Sr3(AsO4)2 (R-3m, No. 166); r2SCAN+rVV10; magnetic moment per atom 0.00 μB per atom
K2(NO2)(NO3) (P1); DFT-r2SCAN; magnetic moment per atom 0.00 μB per atom
NaMoO3 (Cmcm); SCAN; magnetic moment per atom 0.00 μB per atom
Y4N2Te3 (P2_1/c, No. 14); DFT-r2SCAN; magnetic moment per atom 0.00 μB per atom
Na2Ru2O7 (Ima2); DFT-r2SCAN; magnetic moment per atom 0.00 μB per atom
TiCuAuIn (I-4m2); DFT-HSE06 (remark: the magnetic order is undecided); magnetic moment per atom 0.00 μB per atom
Gd3NTe3 (Cmce, No. 64); r2SCAN+rVV10; magnetic moment per atom 0.00 μB per atom
ZnBeGeSiN4 (Pc, No. 7); DFT-HSE06; magnetic moment per atom 0.00 μB per atom
Cd2SiAs2Br2 (I-42d, No. 122); r2SCAN+rVV10; magnetic moment per atom 0.00 μB per atom
Hf6Ge7Se7 (C2/m, No. 12); r2SCAN+rVV10; magnetic moment per atom 0.00 μB per atom
Ba6SrPdSn8O24 (Amm2); r2SCANh; magnetic moment per atom 0.00 μB per atom
Ti3O4 (titanium oxide) (C2/m, No. 12); r2SCAN+U; magnetic moment per atom 0.00 μB per atom
Tl2MgO4 (thallium magnesium oxide) (P4_122, No. 91); DFT-r2SCAN; magnetic moment per atom 0.00 μB per atom
Co-Ir-Ga-Al compound CoIr14Ga15Al (R3m, No. 160); DFT-r2SCAN (remark: the magnetic order is undecided); magnetic moment per atom 0.00 μB per atom
RaCd18Zn17Se36 (P-4m2); HSEsol; magnetic moment per atom 0.00 μB per atom
Nb2Ni3Si Laves phase; DFT-PBEsol; magnetic moment per atom 0.00 μB per atom
Sm-Y-Pt-Pb compound Sm3Y2Pt2Pb (Cmcm, No. 63); DFT-r2SCAN (remark: 4f moments left out); magnetic moment per atom 0.04 μB per atom
La12BiMg6Pt4IrO36 (P-1, No. 2); HSEsol; magnetic moment per atom 0.00 μB per atom
V2O5 (vanadium oxide) (Pnma, No. 62); r2SCAN+rVV10; magnetic moment per atom 0.00 μB per atom
BaZr4N6 (barium zirconium nitride) (P2_1/m, No. 11); DFT-r2SCAN; magnetic moment per atom 0.00 μB per atom
LuNiAs (lutetium nickel arsenide) (Pnma, No. 62); DFT-r2SCAN; magnetic moment per atom 0.00 μB per atom
L10-ordered MnGa; DFT-r2SCAN; magnetic moment per atom 0.00 μB per atom
Mo5Ge3 (molybdenum germanide) (I4/mcm, No. 140); DFT-r2SCAN; magnetic moment per atom 0.00 μB per atom
CsRh4Pd4Zn2As4 (P4/mmm, No. 123); optB86b-vdW; magnetic moment per atom 0.00 μB per atom